Calculated properties

With PBEsol, we obtain for YVSe4 (I41/a) a volume of 24 Å³/atom. With PBEsol, we obtain for ordered Cd0.6Hg0.2Zn0.2S (R3m) a mean electron effective mass of 0.08 m_e. With PET-OMat-S (machine-learned potential), we obtain for the (010) surface of Y2CoMnO6 (P21/c) (5.6 Å film) a surface energy of 1.1 J/m2. Calculations on Ga substituting for Sn in Mg3RuPd2Sn3 (P-62m) (1 in 9) with r²SCAN yield a lattice constant a of 7.566 Å, a lattice constant c of 3.317 Å, a mean distance from the doped site to its 4 nearest neighbours of 2.643 Å and a change in volume per atom of -1.431 %. Calculations on Ru2Si (100) (C2/m) (9.7 Å thick film) with HSE06 yield a calculated band gap of 0.0 eV. With PBEsol, we obtain for ScV2 (110) (I4/mmm) (6.7 Å thick film) a density of states within about 0.2 eV of the Fermi level of 1.610 states/eV per atom. Calculations on CrMnRuSb (110) (F-43m) (8.6 Å thick film) with PBEsol (remark: doubtful) yield a mean distance to the nearest neighbour of 2.568 Å, a distance between the film's outermost nuclei of 7.231 Å and a shortest distance between two atoms of 2.482 Å. Calculations on Cu replacing Al (site 5 of 7) in WAl4 (P1) (substitution level 1/24) with PBEsol yield a density of states within about 0.4 eV of the Fermi level of 0.348 states/eV per atom. Calculations on a neutral Mo vacancy (next to 2 Ir, 10 Mo and 2 Pt) in Mo12Ir2PtAl (Pmm2) (32-atom cell, μ_i = μ_i(pure element)) with r²SCAN yield a formation energy of 2.2 eV. With r²SCAN, we obtain for Hf substituting for Y (next to 12 Y) in CaY3 (P-6m2) (1 in 27) a lattice constant a of 3.672 Å, a lattice constant c of 11.97 Å, a mean distance from the doped site to its 12 nearest neighbours of 3.513 Å and a change in volume per atom of -1.280 %. Calculations on Si substituting for Ge in Cr3Ge (Pm-3n) (1 in 8) with vdW-DF-cx yield a density of states within about 0.4 eV of the Fermi level of 0.757 states/eV per atom. Calculations on Ti replacing Yb in zircon-type YbVO4 (substitution level 1/6) with HSE06 (remark: doubtful: the run may have ended in a false, metastable or unconverged electronic or spin state) yield a net spin moment of the cell of 4 μB.